- ZrNi5Al4 [P4/mmm], (110) surface, 6.1 Å thick film: DFT (LDA) DOS within ~0.2 eV of E_F 0.625 states/eV per atom
- ScWO4 [Cmmm], (010) surface, 10.4 Å thick film: DFT-PBEsol DOS within ~0.2 eV of E_F 0.483 states/eV per atom
- Ni2AgCuIn8 [P422], (110) surface, 13.9 Å film: HISS calculated electronic band gap 0.0 eV
- silicon diselenide (SiSe2) [P-4m2], 2D form, 1-layer: DFT (LDA) IP 4.6 eV